Simulation summary

At the SCAN level, HfMoP2 (Imm2, No. 44) (-1.6% [001] uniaxial strain) shows a density of states within about 0.2 eV of the Fermi level of 0.156 states/eV per atom and a mean Fermi velocity of 3.277 10⁵ m/s.

At the WC level, B2 CoAl (Pm-3m) (on the lattice of CoFe) shows a density of states within about 0.2 eV of the Fermi level of 0.378 states/eV per atom and a largest spin moment on one atom of 0.000 μB.

At the DFT (r2SCAN) level, BaLaNi2S6 (Fm-3m, No. 225) shows a density of states within about 0.2 eV of the Fermi level of 0.621 states/eV per atom.

According to AM05, Ca6SiGeN2 (Fm-3m) has a density of states within about 0.2 eV of the Fermi level of 0.810 states/eV per atom.

According to DFT-PBE, a 2D slab of VTe2 (vanadium(IV) telluride) (in-plane uniaxial ε = +1.5%, ⊥ shortest lattice translation) (remark: doubtful) has a density of states within about 0.2 eV of the Fermi level of 0.641 states/eV per atom and a spin polarisation near the Fermi level of 21.19 %.

At the DFT-PBEsol level, fcc thallium metal shows a density of states within about 0.2 eV of the Fermi level of 0.568 states/eV per atom, a Drude plasma energy (mean over directions) of 9.184 eV and a resistivity times mean free path, ρλ (mean over directions) of 7.877 10⁻¹⁶ Ω m².

Experiment gives FeNi3 (Cu3Au type (L1_2), Pm-3m) an ordered moment of 2.97 μB (for Fe, 298 K, neutron diffraction and magnetization). According to DFT-PBEsol, FeNi3 (Cmmm) has a density of states within about 0.2 eV of the Fermi level of 1.058 states/eV per atom, a mean Fermi velocity of 2.750 10⁵ m/s, a spin polarisation near the Fermi level of -69.20 %, a largest spin moment on one atom of 2.632 μB, a Drude plasma energy (mean over directions) of 6.150 eV and a resistivity times mean free path, ρλ (mean over directions) of 6.414 10⁻¹⁶ Ω m².

According to DFT (r2SCAN), LiCo2Sn (Fm-3m, No. 225) has a density of states within about 0.2 eV of the Fermi level of 0.474 states/eV per atom, a mean Fermi velocity of 4.722 10⁵ m/s, a shear modulus (Hill average) of 78.72 GPa, a Young's modulus (Hill average) of 199.0 GPa, an elastic constant C11 of 210.8 GPa and an elastic constant C12 of 105.4 GPa.

At the AM05 level, HfZr3C4 (Pm-3m, No. 221) shows a density of states within about 0.2 eV of the Fermi level of 0.134 states/eV per atom.

At the DFT-PBE level, TiTaAl4 (Amm2) (+2% biaxial strain in the (010) plane, other dimensions held) shows a density of states within about 0.2 eV of the Fermi level of 0.455 states/eV per atom, an energy relative to the unstrained cell of 11.15 meV/atom and a mean in-plane stress, positive in tension of 5.251 GPa.

According to DFT-PBE, ZrPt2NiGe4 (Pm, No. 6) (+2% [010] uniaxial strain) has a density of states within about 0.2 eV of the Fermi level of 0.518 states/eV per atom, an energy relative to the unstrained cell of 1.697 meV/atom and a uniaxial stress, positive in tension of 1.467 GPa.

At the DFT-PBE level, Mn2Ni4InSb (R-3m, No. 166) shows a density of states within about 0.2 eV of the Fermi level of 0.643 states/eV per atom, a spin polarisation near the Fermi level of -27.96 % and a largest spin moment on one atom of 3.606 μB.